Calculated properties

According to rVV10, Ti₂P₂As₃Cl₃ in Cm has a density of states within about 0.2 eV of the Fermi level of 0.550 states/eV per atom. According to DFT (PBE), SnSeTe in P3m1 (on the lattice of PtSeTe) has a density of states within about 0.2 eV of the Fermi level of 0.377 states/eV per atom and a mean Fermi velocity of 9.724 10⁵ m/s. At the DFT (PBE) level, Ag2Cd in Immm (-1.2% biaxial strain in the (001) plane) shows a density of states within about 0.2 eV of the Fermi level of 0.306 states/eV per atom and a mean in-plane stress, positive in tension of -1.248 GPa. According to DFT (PBEsol), Al₄Co₂MoW in Pmm2 (remark: not the ground state) has a density of states within about 0.2 eV of the Fermi level of 0.815 states/eV per atom, a spin polarisation near the Fermi level of 6.26 % and a largest spin moment on one atom of 0.772 μB. According to DFT (PBEsol), MoVTiN₃ in P3m1 (pressurized to 4.5 GPa) has a density of states within about 0.2 eV of the Fermi level of 0.517 states/eV per atom. At the DFT (r2SCAN) level, CrP in P63/mmc shows a density of states within about 0.2 eV of the Fermi level of 0.391 states/eV per atom, a mean Fermi velocity of 5.827 10⁵ m/s, a spin polarisation near the Fermi level of 58.77 % and a largest spin moment on one atom of 2.718 μB. At the DFT-LDA level, Al₄TeSeP₂ in Fmm2 shows a density of states within about 0.2 eV of the Fermi level of 0.308 states/eV per atom. According to DFT (PBEsol), L12 Al₃Lu ((001) biaxial strain, ε = +2%) has a density of states within about 0.2 eV of the Fermi level of 0.359 states/eV per atom, an energy relative to the unstrained cell of 7.567 meV/atom and a mean in-plane stress, positive in tension of 3.428 GPa.